Crystal & Space group & Case & Functional & Remark & CBM effective mass [m_0] \\
\hline
MgCd$_{2}$BeS$_{4}$ & Pm, No. 6 & - & DFT (r2SCAN) & - & 0.23 \\
Sr$_{4}$BiTe$_{2}$Br & I4/mmm, No. 139 & - & DFT-PBEsol & doubtful & 0.34 \\
K$_{5}$H$_{4}$Cl & Immm, No. 71 & - & SOGGA & - & 0.61 \\
ZnReO$_{3}$ & R-3, No. 148 & - & r2SCAN+rVV10 & - & 1.25 \\
TiGeO$_{4}$ & I-4m2, No. 119 & -2.4% (001) biaxial strain & rev-vdW-DF2 & doubtful & 1.06 \\
Ga6Si5 & R-3c & - & DFT (r2SCAN) & doubtful & 0.18 \\
CuSc$_{4}$AlTe$_{8}$ & P-42m, No. 111 & - & r2SCAN+rVV10+SOC & - & 0.65 \\
CsKAg2Te2 & P-3m1 & - & MS-PBEl & - & 0.08 \\
Cd$_{2}$PbS$_{3}$ & P6$_{3}$mc, No. 186 & - & r2SCAN+rVV10 & - & 0.60 \\
KAsF$_{4}$ & C2, No. 5 & - & r2SCAN+D3(BJ)-ATM & - & 1.69 \\
KZrF5 & Immm & - & DFT (r2SCAN) & doubtful & 2.82 \\
CoFeO$_{3}$ & R3c, No. 161 & - & DFT-PBEsol & doubtful & 3.49 \\